Q: What does r2SCAN give for Co4Al3Ge [Pmmm]?
A: The volume is 11 Å³ per atom.

Q: What does r2SCAN give for Mo$_3$Ti [#71]?
A: The root-mean-square Fermi velocity is 5.86 10⁵ m/s, the plasma frequency along a is 6.66 eV, the plasma frequency along b is 6.22 eV and the plasma frequency along c is 5.15 eV.

Task: estimate the Boltzmann equation in r2SCAN+rVV10 result for CuInSe$_4$Sn [#82].
Answer: share of the lattice thermal conductivity that is tunnelling between modes at 300 K by the Boltzmann equation in r2SCAN 1.50 %, ratio of the best direction's lattice thermal conductivity to the worst's at 300 K by the Boltzmann equation in r2SCAN 1.40, lattice thermal conductivity in its worst direction at 300 K by the Boltzmann equation in r2SCAN 3.44 W/(m K), mean width of the phonons, as a share of their frequency, at 300 K by the Boltzmann equation in r2SCAN 1.31 %, mean lattice thermal conductivity at 300 K by the Boltzmann equation in r2SCAN 3.90 W/(m K) and mean lattice thermal conductivity in r2SCAN with dispersion forces at 300 K in grains of 20 nm 1.16 W/(m K)

Task: estimate the r2SCANh, of the electrons alone, at long wavelengths result for K$_4$LiNb$_5$O$_{15}$ [#6].
Answer: birefringence 0.162 and refractive index 2.116

Task: estimate the r2SCAN+U result for chiolite-type F$_{14}$K$_5$V$_3$.
Answer: density 3.03 g/cm³ and energy above competing phases -7 meV/atom

Q: What does r2SCAN give for a MnSiTb(103) slab [#129]?
A: The work function is 3.5 eV.

Task: estimate the G0W0 with the Bethe-Salpeter equation (from r2SCAN) result for Li$_2$O$_3$Si [#36].
Answer: energy of the lowest direct exciton by G0W0 and the Bethe-Salpeter equation 8.12 eV and calculated binding energy of the exciton that the optical gap counts 1.22 eV

Task: estimate the r2SCAN result for S$_3$SbSc [#62].
Answer: electronic permittivity 8.09